DFT results

crystal & symmetry & case & functional & result \\
\hline
corundum (Al$_{2}$O$_{3}$) & - & ($\mathrm{Zn_{Al}}$ + $\mathrm{H_{i}}$) complex, charge +2, spin 1, about C1 symmetry, nucleus: O with 4 Al at 1.88 to 2.03 Å, 4.46 Å from the atom with the most spin & PBEsol on HSE06 geometries & isotropic hyperfine parameter a for ¹⁷O -7.84 MHz; axial component of the ¹⁷O hyperfine tensor, (A∥ − A$_{iso}$)/2 -15.5 MHz; ¹⁷O nuclear quadrupole coupling e²Qq/h -1.49 MHz; Voronoi spin population of the atom 0.192 electrons \\
monoclinic HfO2 & P21/c & Ba on Hf's site next to interstitial Cu, charge 0, spin 1/2, about C1 symmetry, nucleus: O with 1 Cu at 1.93 Å and 3 Hf at 2.13 to 2.21 Å, 1.93 Å from the atom with the most spin & DFT-HSE06 & isotropic hyperfine parameter a for ¹⁷O -34.5 MHz; axial component of the ¹⁷O hyperfine tensor, (A∥ − A$_{iso}$)/2 -17.5 MHz; ¹⁷O nuclear quadrupole coupling e²Qq/h -3.07 MHz; EFG asymmetry parameter η 0.63; Voronoi spin population of the atom 0.095 electrons; s-projected spin magnetization within the atom's PAW sphere 0.005 electrons \\